Simulation summary

FeRh5Zn2B2 (P4/mbm) / r2SCAN / electric field gradient (EFG) Vzz at iron nuclei -3.15 ×10²¹ V/m² / asymmetry parameter of the electric field gradient at Fe 0.35 / electric field gradient (EFG) Vzz at zinc nuclei -1.24 ×10²¹ V/m² / asymmetry parameter of the electric field gradient at Zn 0.18 / magnitude of e²qQ/h at the Zn site 3.64 MHz / highest Zn NQR frequency 1.09 MHz